formula & symmetry & case & method & remark & result \\
\hline
diamond cubic Si & Fd-3m & Au on Si's site next to C on Si's site, charge -1, spin 1, about C3v symmetry, nucleus: Si with 3 Si at 2.35 Å and 1 Au at 2.47 Å, 2.47 Å from the atom with the most spin, mean of 3 alike & DFT-HSE06 & - & Voronoi atomic spin population ρ 0.263 electrons; s-orbital spin population in the atom's PAW sphere 0.022 electrons; p-orbital spin population in the atom's PAW sphere 0.091 electrons; d-projected spin magnetization within the atom's PAW sphere 0.003 electrons \\
4H-SiC & - & complex of an As atom occupying a Si lattice site and interstitial O, 4H polytype, charge 0, spin 1/2, on the quasi-cubic site of Si, about C1 symmetry, nucleus: Si with 1 O at 1.63 Å and 3 C at 1.85 to 1.87 Å, with the most spin & DFT-HSE06 & this charge is never the stable one; probably depends on the cell's size & Voronoi atomic spin population ρ 0.191 electrons; s-orbital spin population in the atom's PAW sphere 0.013 electrons; p-orbital spin population in the atom's PAW sphere 0.051 electrons; d-projected spin magnetization within the atom's PAW sphere 0.021 electrons \\
monoclinic HfO$_2$ & - & complex of a N atom occupying an O lattice site and a Si atom occupying a Hf lattice site, charge 0, spin 1/2, on the O site with 4 Hf at a mean 2.20 Å, about C1 symmetry, nucleus: Si with 3 O at 1.65 to 1.71 Å and 1 N at 1.77 Å, part of the defect, 1.77 Å from the atom with the most spin & r2SCAN on HSE06 geometries & this charge is never the stable one & Voronoi atomic spin population ρ -0.006 electrons \\
quartz (SiO$_2$) & P3$_2$21 & O self-interstitial, charge -1, spin 1/2, about C1 symmetry, nucleus: Si with 5 O at 1.64 to 1.80 Å, 1.7 Å from the atom with the most spin & r2SCAN on HSE06 geometries & - & Voronoi atomic spin population ρ -0.013 electrons \\
β-Si$_3$N$_4$ & - & complex of a P atom occupying a Si lattice site and interstitial O, charge 0, spin 1/2, about Cs symmetry, nucleus: Si with 4 N at 1.72 to 1.73 Å, 1.72 Å from the atom with the most spin, mean of 2 alike & DFT-HSE06 & - & Voronoi atomic spin population ρ 0.010 electrons; s-orbital spin population in the atom's PAW sphere -0.004 electrons; p-orbital spin population in the atom's PAW sphere -0.006 electrons; d-projected spin magnetization within the atom's PAW sphere 0.009 electrons \\
zinc-blende SiGe & F-43m & complex of a P atom occupying a Ge lattice site and a vacant Si site, an ordered alloy, charge -1, spin 1, about C3v symmetry, nucleus: Si with 4 Ge at 2.40 to 2.41 Å, 2.41 Å from the atom with the most spin, mean of 3 alike & r2SCAN on HSE06 geometries & the ground state is unsure & Voronoi atomic spin population ρ 0.026 electrons \\